Computed values

formula; symmetry; theory; plutonium 6d occupation number per atom; occupied Pu 6d band centre relative to the VBM [eV]; plutonium 5f occupation number per atom; occupied Pu 5f band centre relative to the VBM [eV]; oxygen 2p occupation number per atom; occupied O 2p band centre relative to the VBM [eV]
Ac1 Cs2 O6 Pu1; Fm-3m; r2SCAN+U; 1.7; -2.91; 4.7; -1.78; 4.6; -1.64